We ran hybrid DFT (HSE06) on phosphorus-site germanium in zinc-blende BP (remark: this charge state isn't settled) and found that its nearest-neighbour distance dNN of Ge (neighbour: B), charge +1 is 2.01 Å, its off-center displacement of Ge (charge state +1) is 0.06 Å, its nearest-neighbour distance dNN of Ge (neighbour: B), charge 0 is 2.02 Å and its off-center displacement of Ge (charge state 0) is 0.04 Å.